HSE06-D3(BJ)//r²SCAN+rVV10 predicts that the reaction O-[C3H9Si]* + HfCp2Me2 → O-Hf(C5H5)2Me* + [C3H9Si]Me (HfCp2Me2 = bis(cyclopentadienyl)dimethylhafnium) at a full inhibitor layer of (dimethylamino)trimethylsilane (bound by SiMe3(NMe2) + H* → SiC3H9* + C2H7N; 2.8 per nm²) on amorphous SiO2 with 4.1 OH per nm² (1.45 nm² cell) (remark: not checked against measurements; a higher saddle may lie on the way; from a constrained structure, not a true saddle; one patch of a glass that a learned potential made; the slab has a lower form) has an ETS relative to the separated reactants of 2.49 eV and a transition-state energy relative to the adsorbed state of 3.14 eV. optB88-vdW//r²SCAN+rVV10 gives the reaction O-[C3H9Si]* + GaCl3 → O-GaCl2* + [C3H9Si]Cl at a full inhibitor layer of (dimethylamino)trimethylsilane (bound by SiMe3(NMe2) + H* → SiC3H9* + C2H7N; 2.7 per nm²) on amorphous Al2O3 with 7.2 OH/nm² (1.11 nm² of surface per supercell) (remark: not checked against measurements; one patch of a glass that a learned potential made; the slab has a lower form) an ETS relative to the separated reactants of 0.21 eV, a transition-state energy relative to the adsorbed state of 1.48 eV, an energy of the adsorbed products relative to the separated reactants of -0.13 eV and a reaction energy between isolated reactants and isolated products of 0.29 eV. rev-vdW-DF2//r²SCAN+rVV10 predicts that the reaction [C2H3O2]* + MoF6 → F* + [C2H3O2]MoF5 at a full inhibitor layer of acetic acid (bound by AcOH + NH2* → C2H3O2* + NH3; 4.3 per nm²) on amorphous Si3N4 with 4.3 NH2 and 4.3 NH per nm² (1.16 nm² cell) (remark: not checked against measurements; from a constrained structure, not a true saddle; its edge-sharing tetrahedra may be unusually reactive; one patch of a glass that a learned potential made; the slab has a lower form) has an ETS relative to the separated reactants of 0.77 eV and a transition-state energy relative to the adsorbed state of 1.22 eV. rev-vdW-DF2//r²SCAN+rVV10 predicts that the reaction Hf(MeCp)2Me(OMe) → Hf(MeCp)2(OMe)* + Me* (Hf(MeCp)2Me(OMe) = methoxo(methyl)bis(methylcyclopentadienyl)hafnium) at a full inhibitor layer of 3-hexyne (bound by hexyne → C6H9* + ½ H2; 3.4 per nm²) on bare W(110) (1.48 nm² cell) (remark: not checked against measurements) has an ETS relative to the separated reactants of 2.41 eV, a transition-state energy relative to the adsorbed state of 3.04 eV and a shift of the transition-state energy by the inhibitor, inhibited less uninhibited surface, each at its best site of 4.95 eV. r²SCAN on r²SCAN+rVV10 geometries predicts that the reaction Si-CH3 + H2 → Si-H + CH4 of one molecule with one Si-CH3 bond in organosilicate glass (SiCOH) with one methyl group to each Si (modelled as Si22C22O33H66) (at one 1.84 Å bond picked as typical, with the attacked Si bonded to 3 O and 1 C, and the leaving C to 3 H and 1 Si at angles of 111°, 111° and 111° to the bond) (remark: barely checked against measurements; the glass is a bond-switching model; other bonds change too; probably about 0.2 eV too low, to judge by coupled cluster on molecules) has a transition state energy ETS (referenced to the free gas and pristine glass) of 3.04 eV and an energy barrier relative to the most stable pre-reaction complex at the bond of 3.07 eV. r²SCAN+rVV10 gives the reaction [C4H9S]* + HfI4 → I* + [C4H9S]HfI3 at a full inhibitor layer of butanethiol (bound by BuSH → C4H9S* + ½ H2; 5.7 per nm²) on Ru (0001), bare (1.57 nm² of surface per supercell) (remark: not checked against measurements; a higher saddle may lie on the way; an inhibitor lifts off the surface, over an unknown barrier; includes a rearrangement of the surface; the top may be a constrained point on the way into the layer) an ETS relative to the separated reactants of 1.94 eV. optB88-vdW//r²SCAN+rVV10 gives the reaction [C4H10O3P]H* + Hf(MeCp)2Me(OMe) → [C4H10O3P]Hf(MeCp)2(OMe)* + CH4 (Hf(MeCp)2Me(OMe) = methoxo(methyl)bis(methylcyclopentadienyl)hafnium) at a full inhibitor layer of butylphosphonic acid (bound by BuPO3H2 + OH* → PC4H10O3* + H2O; 3.3 per nm²) on amorphous HfO2 with 6.7 OH per nm² (1.19 nm² cell) (remark: not checked against measurements; one patch of a glass that a learned potential made) an ETS relative to the separated reactants of -0.20 eV and a transition-state energy relative to the adsorbed state of 0.98 eV. r²SCAN+rVV10 predicts that the reaction [C5H7O2]* + Mo(PhEt)2 → [C5H7O2]Mo(PhEt)* + PhEt (Mo(PhEt)2 = bis(ethylbenzene)molybdenum) at a full inhibitor layer of acetylacetone (enol) (bound by Hacac → C5H7O2* + ½ H2; 3.3 per nm²), less one molecule per cell, on Mo (110), bare (1.54 nm² of surface per supercell) (remark: not checked against measurements; from a constrained structure, not a true saddle) has an ETS relative to the separated reactants of 1.18 eV and a transition-state energy relative to the adsorbed state of 2.12 eV.